First-principles data

formula & space group & system & functional & remark & calculated bandgap [eV] & measured \\
\hline
Bi2Sb6SeSTe10 & #6 & - & PBE0 & - & 0.8 & - \\
ordered PtS$_{0.5}$Te$_{0.5}$ & R3m & atomically thin sheet, layer count 3 & DFT (LDA) & - & 0.0 & - \\
(11$\bar{2}$0)-oriented AlInPSb surface & R3m & 4.2-Å-thick slab & DFT-PBEsol & - & 1.7 & - \\
monoclinic InGaO3 & C2/m & (100) surface, 19.0 Å film & HSE06@PBE & doubtful: differences from other cells or methods may come from unequal k-meshes, smearings or other settings & 3.4 & bulk InGaO3 (β-Ga2O3 type, C2/m): band gap = 3.3 eV (approximate) \\
(1 1 0)-oriented CsCl-type MnNi surface & - & 4.1-Å-thick slab & vdW-DF-cx & - & 0.0 & bulk MnNi (L1_0, P4/mmm): band gap = 0 eV (a metal, no gap) \\
CdAs2O6 & P-31m & - & DFT-PBE & - & 2.1 & - \\
GeSi$_{2}$N$_{4}$ & P2$_{1}$/m & - & hybrid DFT (HSE06) & - & 5.1 & - \\
(1 1 0)-oriented AlAs surface & - & 10.0-Å-thick slab & HSEsol & - & 1.4 & bulk AlAs (F-43m): band gap = 2.16 eV (approximate) \\
AgPbSn & Fmmm & (110) surface, 9.9 Å film & DFT-PBEsol & - & 0.0 & - \\
LiSbO$_{2}$ & P4mm & atomically thin sheet, layer count 2 & r2SCAN+rVV10 & - & 2.0 & - \\
CdI2-type MgI$_{2}$ & - & - & HSE06+D3(BJ) & - & 4.4 & - \\
ordered InSe$_{0.5}$S$_{0.5}$ & R3m & atomically thin sheet, 1 layer thick & HSE06@PBE & - & 2.4 & - \\
Ti$_{2}$SrBaO$_{6}$ & Fm$\bar{3}$m & - & HSE06+D3(BJ) & - & 3.3 & Ba0.5Sr0.5TiO3 (alloy, Pm-3m): optical gap = 3.96 eV (film) \\
YTe$_{3}$ & Cmcm & atomically thin sheet, 1 layer thick & vdW-DF-cx & - & 0.0 & - \\
α-V2O5 & Pmmn & sheet, 1 layer & HSEsol & - & 3.7 & bulk V2O5 (Pmmn): band gap = 2.34 eV \\
(0 1 0)-oriented ZnHg$_{2}$Te$_{3}$ surface & Imm2 & 20.6-Å-thick slab & PBEsol+D3 & - & 0.6 & - \\